Calculated properties

[r²SCAN] bixbyite indium(III) oxide, vanadium at the indium position, on the In site with 6 O neighbours at a mean 2.19 Å, net spin 0 μB at charge +2 and 1 μB at charge +1 (remark: the host also self-traps holes; such barriers missed their lab check, and real ones can be far lower): classical barrier for hole capture at charge state +1 (configuration-coordinate diagram) = 0.08 eV
[r²SCAN] monoclinic hafnia [P21/c, no. 14], As_O defect, on the O site with 4 Hf neighbours at a mean 2.20 Å, net spin 0 μB at charge +5 and 1 μB at charge +4, in a metastable form at charge +5 (remark: it has rearranged away from the named sites; one charge is never the lowest (negative U); an unsure charge correction; the host also self-traps holes; such barriers missed their lab check, and real ones can be far lower): classical barrier for hole capture at charge state +4 (configuration-coordinate diagram) = 0.15 eV
[DD-r2SCAN] diamond cubic silicon [Fd-3m, no. 227], Au_Si–H_i complex, net spin 1 μB at charge +1 and 2 μB at charge 0 (remark: the spin is unsure; from an extrapolated curve; such barriers missed their lab check, and real ones can be far lower): classical barrier for hole capture at charge state 0 (configuration-coordinate diagram) = 0.06 eV
[HISS] 4H-silicon carbide, O_C–V_Si complex, on the hexagonal site of C and the quasi-cubic site of Si, net spin 1 μB at charge -1 and 0 μB at charge -2 (remark: such barriers missed their lab check, and real ones can be far lower): electron capture barrier E_b (classical, CCD, initial charge state q = -1) = 0.14 eV, Marcus barrier for electron capture in charge state -1 = 0.14 eV
[DD-r2SCAN] IGZO [P2/m, no. 10], Se_O defect, with its cations ordered, on the O site with 2 Ga + 2 Zn neighbours at a mean 2.03 Å, net spin 1 μB at charge +1 and 0 μB at charge 0, in a metastable form at charge 0 (remark: one charge is never the lowest (negative U); such barriers missed their lab check, and real ones can be far lower): electron capture barrier E_b (classical, CCD, initial charge state q = +1) = 0.60 eV, Marcus barrier for electron capture in charge state +1 = 0.74 eV, classical barrier for hole capture at charge state 0 (configuration-coordinate diagram) = 0.39 eV, Marcus barrier for hole capture in charge state 0 = 0.26 eV
[DD-r2SCAN] zinc-blende Si0.5Ge0.5 [F-43m, no. 216], Mn_Si defect, an ordered alloy, net spin 2 μB at charge +1 and 3 μB at charge 0 (remark: may be a broken-symmetry spin state; the carrier changes its orbital on the way; from an extrapolated curve; such barriers missed their lab check, and real ones can be far lower): classical barrier for hole capture at charge state 0 (configuration-coordinate diagram) = 0.00 eV
[HISS] wurtzite gallium(III) nitride, V_Ga defect, net spin 3 μB at charge 0 and 2 μB at charge -1 (remark: the spin is unsure; from an extrapolated curve; such barriers missed their lab check, and real ones can be far lower): electron capture barrier E_b (classical, CCD, initial charge state q = 0) = 0.80 eV, classical barrier for hole capture at charge state -1 (configuration-coordinate diagram) = 0.60 eV
[HSE06] ordered Hf0.5Zr0.5O2 [Pc, no. 7], Pt_Hf defect, net spin 0 μB at charge -2 and 1 μB at charge -3, in a metastable form at charge -2 (remark: it has rearranged away from the named sites; one charge is never the lowest (negative U); the host also self-traps holes; such barriers missed their lab check, and real ones can be far lower): classical barrier for hole capture at charge state -3 (configuration-coordinate diagram) = 1.68 eV, Marcus barrier for hole capture in charge state -3 = 0.84 eV
[HISS] diamond-cubic Ge [Fd-3m], Co on Ge's site, net spin 2 μB at charge -1 and 3 μB at charge -2 (remark: this level is far from its measurements; such barriers missed their lab check, and real ones can be far lower): electron capture barrier E_b (classical, CCD, initial charge state q = -1) = 1.06 eV, Marcus barrier for electron capture in charge state -1 = 1.85 eV, Marcus barrier for hole capture in charge state -2 = 0.38 eV
[DD-r2SCAN] β-silicon nitride, Sb_N defect, on the N site with 3 Si neighbours at a mean 1.74 Å, net spin 1 μB at charge -3 and 0 μB at charge -4 (remark: it has rearranged away from the named sites; one charge is never the lowest (negative U); an unsure charge correction; such barriers missed their lab check, and real ones can be far lower): electron capture barrier E_b (classical, CCD, initial charge state q = -3) = 0.03 eV, Marcus barrier for electron capture in charge state -3 = 0.02 eV
[DD-r2SCAN] wurtzite ZnO [P63mc], Pd on Zn's site, net spin 2 μB at charge 0 and 1 μB at charge -1 (remark: such barriers missed their lab check, and real ones can be far lower): electron capture barrier E_b (classical, CCD, initial charge state q = 0) = 0.11 eV, Marcus barrier for electron capture in charge state 0 = 0.10 eV, Marcus barrier for hole capture in charge state -1 = 0.80 eV
[r²SCAN] beta-Ga2O3 [C2/m], C on O's site, on the O site with 3 Ga neighbours at a mean 1.87 Å, net spin 1 μB at charge +5 and 0 μB at charge +4 (remark: it has rearranged away from the named sites; the same atoms are lower as another defect; an unsure charge correction; one vibration describes it poorly; one charge would lose its carrier to a band; the host also self-traps holes; such barriers missed their lab check, and real ones can be far lower): classical barrier for hole capture at charge state +4 (configuration-coordinate diagram) = 0.64 eV